(100) Ga5HfMg2 surface (#139), 10.0 Å film by r2SCAN -> density of states within about 0.2 eV of the Fermi energy 0.410 states/eV per atom